PBE predicts that h-BN-type MgO has an energy relative to the rock-salt phase of 35.78 meV atom⁻¹.